Calculated properties

Task: estimate the PET-OMat-S+D3(BJ) (machine-learned potential) result for monoclinic SnTeSe₄ (C2/m).
Answer: average volume per atom 26 Å3/atom

Task: estimate the r2SCAN result for monoclinic AlNbO₄ (+3% uniaxial strain along [010], other dimensions held).
Answer: wavenumber of the lowest-lying optical phonon at the Brillouin zone centre (negative if imaginary) 107.7 cm⁻¹, average ε∞ 3.912 and long-wavelength index of refraction (isotropic average) 1.978

Q: What does HSE06 give for La7YSe12 (C2)?
A: The computed bandgap energy is 2.6 eV.

Q: What does LDA give for tetragonal HfZn₃ (P4/mmm)?
A: The average volume per atom is 15 Å3/atom.